According to optB86b-vdW on r²SCAN geometries, vacancy-mediated migration of Au in ZrSi2 [Cmcm, no. 63] (on Zr's site, paired with a vacancy of Zr, axes c < a < b) (remark: not checked against measurements) has a solute–vacancy binding energy (positive = attractive) of 0.11 eV.

According to PBE0-D3(BJ)/SMD//B3LYP-D4, the aqueous cleavage of the Y-O bond of Y(OH)2(H2O)-OSi(OH)3 (a cluster model of a silicate of Y) by HF2⁻ (3 further explicit waters, etchant at 1 mol/L, a path on which the metal first binds the new group) (remark: this method missed its lab check; includes the metal's uptake of water; the metal may hold too few waters; forms with a further bridge, which can be much lower, were left out) has a G_rel of the 3rd TS (Y-O bond-breaking step, T = 25 °C, zero at isolated reactants) of -66.8 kJ mol⁻¹.